Simulation summary

| formula | symmetry | method | result |
|---|---|---|---|
| Co$_2$Ge$_2$Lu | Fmmm | PET-OMat-S (machine-learned potential) | maximum zone-centre phonon frequency ω$_{max}$ of the modelled cell 314.9 1/cm |
| KLi$_2$RbTe$_2$ | P4mm | r²SCAN | maximum zone-centre phonon frequency ω$_{max}$ of the modelled cell 324.5 1/cm |
| HfSe$_4$Ti | C2/c | r2SCAN+rVV10 | maximum zone-centre phonon frequency ω$_{max}$ of the modelled cell 272.9 1/cm |
| O$_2$SSb$_2$ | Pnnm | MACE-MPA-0 (machine-learned potential) | maximum zone-centre phonon frequency ω$_{max}$ of the modelled cell 577.9 1/cm |
| AgKMgTe$_2$ | I$\bar{4}$m2 | GGA-PBEsol | maximum zone-centre phonon frequency ω$_{max}$ of the modelled cell 256.8 1/cm |
| CSi3 | Pmmn | GFN1-xTB (tight binding) | maximum zone-centre phonon frequency ω$_{max}$ of the modelled cell 673.8 1/cm |
| Cd$_3$NiO$_4$ | Pmmm | GGA-PBEsol | maximum zone-centre phonon frequency ω$_{max}$ of the modelled cell 510.5 1/cm; maximum local spin moment 1.431 Bohr magnetons |
| YZrN2 | C2/m | PET-OMAD-S (machine-learned potential) | maximum zone-centre phonon frequency ω$_{max}$ of the modelled cell 545.3 1/cm |
| ZrTiS6 | Pm | SevenNet-0+D3(BJ) (machine-learned potential) | maximum zone-centre phonon frequency ω$_{max}$ of the modelled cell 561.7 1/cm; enthalpy of mixing ΔH$_{mix}$ from the P21/m end members ZrS$_3$ and TiS$_3$ 13.14 meV/atom |
| Ac1 Na1 Pb2 S2 Se2 | Imm2 | MACE-MPA-0 (machine-learned potential) | maximum zone-centre phonon frequency ω$_{max}$ of the modelled cell 202.2 1/cm; enthalpy of mixing ΔH$_{mix}$ from the I4/mmm end members NaAcPb$_2$S$_4$ and NaAcPb$_2$Se$_4$ 4.179 meV/atom |
| Ni3Ga | Pm-3m | PET-OMat-S (machine-learned potential) | maximum zone-centre phonon frequency ω$_{max}$ of the modelled cell 283.2 1/cm |
| Co$_2$PdY$_3$ | P4/mmm | SevenNet-0 (machine-learned potential) | maximum zone-centre phonon frequency ω$_{max}$ of the modelled cell 184.0 1/cm |